Calculated properties

Q: What does HSE give for ordered Hg₀.₂₅Zn₀.₇₅S₀.₅Se₀.₅ (space group Pm, no. 6) (under uniaxial strain of +3% in the [100] direction)?
A: The longest Zn–neighbour distance in the first coordination sphere is 2.548 angstrom and the mean ε_trans is -0.733 %.

Q: What does r²SCAN give for Cu2 S2 Sn1 Te2 Zn1 (space group Fmm2, no. 42)?
A: The longest Zn–neighbour distance in the first coordination sphere is 2.631 angstrom.

Task: estimate the r²SCAN result for ordered Mg₀.₂Zn₀.₈Se₀.₆Te₀.₄ (space group Cm, no. 8) (under biaxial strain of -1% in the (001) plane).
Answer: longest Zn–neighbour distance in the first coordination sphere 2.637 angstrom and lattice strain perpendicular to the (001) planes 0.985 %

Task: estimate the r²SCAN result for Pt2 Rh1 Zn1 (space group Cmmm, no. 65) (under biaxial strain of -1.5% in the (001) plane).
Answer: longest Zn–neighbour distance in the first coordination sphere 2.778 angstrom and lattice strain perpendicular to the (001) planes 1.304 %

Task: estimate the r²SCAN result for ordered RuCuZn₁.₅Cd₀.₅ (space group Fmmm, no. 69) (under biaxial strain of +1% in the (001) plane).
Answer: longest Zn–neighbour distance in the first coordination sphere 2.846 angstrom and lattice strain perpendicular to the (001) planes -0.894 %

Q: What does r²SCAN give for Ni1 Ru1 Y2 Zn1 (space group Imm2, no. 44) (under biaxial strain of +1% in the (001) plane)?
A: The longest Zn–neighbour distance in the first coordination sphere is 2.635 angstrom and the lattice strain perpendicular to the (001) planes is -0.966 %.

Task: estimate the r²SCAN result for ordered ZnSnAs₁.₅Sb₀.₅ (space group C2, no. 5) (under biaxial strain of -0.8% in the (001) plane).
Answer: longest Zn–neighbour distance in the first coordination sphere 2.613 angstrom and lattice strain perpendicular to the (001) planes 0.640 %

Q: What does r²SCAN give for CsZnI3 (space group Cmc21)?
A: The longest Zn–neighbour distance in the first coordination sphere is 2.692 angstrom.

Q: What does r²SCAN give for Al1 La1 Zn1 (space group Imm2, no. 44) (under biaxial strain of -1% in the (001) plane)?
A: The longest Zn–neighbour distance in the first coordination sphere is 2.920 angstrom and the lattice strain perpendicular to the (001) planes is 0.904 %.

Q: What does r²SCAN give for Au8 Hf1 Sc1 Zn2 (space group P-1, no. 2) (pressurized to 4.5 GPa)?
A: The longest Zn–neighbour distance in the first coordination sphere is 3.289 angstrom and the ΔV/V0 is -2.986 %.

Task: estimate the r²SCAN result for ordered CuZn₀.₅Cd₀.₅VO₄ (space group C2/m, no. 12) (under biaxial strain of +1.5% in the (001) plane).
Answer: longest Zn–neighbour distance in the first coordination sphere 2.128 angstrom and lattice strain perpendicular to the (001) planes -1.155 %

Task: estimate the r²SCAN result for F8 Mg1 Sr1 Zn2 (space group Cmmm, no. 65).
Answer: longest Zn–neighbour distance in the first coordination sphere 2.134 angstrom

Task: estimate the r²SCAN result for ordered Hg₀.₇₅Zn₀.₂₅Se₀.₂₅Te₀.₇₅ (space group Pmm2, no. 25) (under biaxial strain of +2.4% in the (001) plane).
Answer: longest Zn–neighbour distance in the first coordination sphere 2.698 angstrom and lattice strain perpendicular to the (001) planes -3.361 %

Task: estimate the HSE06+D3 result for O4 Sn3 Zn1 (space group Amm2, no. 38) (under biaxial strain of -1% in the (001) plane).
Answer: longest Zn–neighbour distance in the first coordination sphere 2.017 angstrom and lattice strain perpendicular to the (001) planes 0.430 %

Task: estimate the r²SCAN result for ordered Mg₀.₅Zn₀.₅O (space group Cmmm, no. 65) (pressurized to 3 GPa).
Answer: longest Zn–neighbour distance in the first coordination sphere 1.999 angstrom and ΔV/V0 -2.260 %

Q: What does r²SCAN give for Be1 Se4 Zn3 (space group Pm, no. 6) (under biaxial strain of +0.8% in the (010) plane)?
A: The longest Zn–neighbour distance in the first coordination sphere is 2.496 angstrom and the lattice strain perpendicular to the (010) planes is -0.574 %.

Task: estimate the r2SCAN+D3(BJ) result for N6 Zn1 (space group P2₁/c, no. 14) (under biaxial strain of -1% in the (001) plane).
Answer: longest Zn–neighbour distance in the first coordination sphere 2.034 angstrom and lattice strain perpendicular to the (001) planes 1.116 %

Task: estimate the r²SCAN result for ordered Ag₂ZnIn₀.₅Ga₀.₅ (space group Cmmm, no. 65) (under uniaxial strain of +1.5% in the [001] direction).
Answer: longest Zn–neighbour distance in the first coordination sphere 3.003 angstrom and mean ε_trans -0.566 %

Task: estimate the r²SCAN result for Sr2Au2ZnSi5 (space group Amm2) (-1% uniaxial strain along [100]).
Answer: longest Zn–neighbour distance in the first coordination sphere 2.608 angstrom and mean ε_trans 0.306 %

Task: estimate the r²SCAN result for F6 Sr1 Zn2 (space group C2/m, no. 12) (under biaxial strain of -2.4% in the (001) plane).
Answer: longest Zn–neighbour distance in the first coordination sphere 2.131 angstrom and lattice strain perpendicular to the (001) planes 2.545 %

Q: What does r²SCAN give for Ba1 O6 Sr2 Zn3 (space group C2, no. 5) (pressurized to 4.5 GPa)?
A: The longest Zn–neighbour distance in the first coordination sphere is 1.996 angstrom and the ΔV/V0 is -4.380 %.

Task: estimate the r²SCAN result for S2 Te1 Zn3 (space group I2₁2₁2₁, no. 24).
Answer: longest Zn–neighbour distance in the first coordination sphere 2.642 angstrom

Task: estimate the HSE result for Cd2 In2 S8 Zn3 (space group F222, no. 22) (under biaxial strain of -1.2% in the (001) plane).
Answer: longest Zn–neighbour distance in the first coordination sphere 2.436 angstrom and lattice strain perpendicular to the (001) planes 1.376 %

Q: What does HSE give for ordered ZnS₀.₄Se₀.₂Te₀.₄ (space group Cm, no. 8) (under biaxial strain of -2% in the (001) plane)?
A: The longest Zn–neighbour distance in the first coordination sphere is 2.636 angstrom and the lattice strain perpendicular to the (001) planes is 1.895 %.

Task: estimate the r²SCAN result for Mg1 Se1 Te2 Zn2 (space group Imm2, no. 44).
Answer: longest Zn–neighbour distance in the first coordination sphere 2.651 angstrom

Task: estimate the r²SCAN result for Ga1 Hf1 Mg1 Zn1 (space group Pmmm, no. 47) (under biaxial strain of +1.5% in the (010) plane).
Answer: longest Zn–neighbour distance in the first coordination sphere 2.994 angstrom and lattice strain perpendicular to the (010) planes -1.034 %

Q: What does r²SCAN give for Hg2 Mn1 S2 Se2 Zn1 (space group P1, no. 1)?
A: The longest Zn–neighbour distance in the first coordination sphere is 2.473 angstrom.

Task: estimate the r²SCAN result for Be1 Se1 Te1 Zn1 (space group Pmm2, no. 25) (under uniaxial strain of +1.5% in the [001] direction).
Answer: longest Zn–neighbour distance in the first coordination sphere 2.602 angstrom and mean ε_trans -0.486 %

Task: estimate the r²SCAN result for Hf2Pt2ZnHg (space group C2/m) (+1.6% biaxial strain in the (001) plane).
Answer: longest Zn–neighbour distance in the first coordination sphere 3.269 angstrom and lattice strain perpendicular to the (001) planes -1.478 %

Task: estimate the r²SCAN result for Cu2ZnSiS4 (space group Pc) (-1% uniaxial strain along [100]).
Answer: longest Zn–neighbour distance in the first coordination sphere 2.340 angstrom and mean ε_trans 0.253 %